When the (11-20) surface of ZnGaPS (R3m) (ending in ZnGaPS over ZnGaPS) is calculated with r2SCAN, the surface energy is 0.73 J/m2.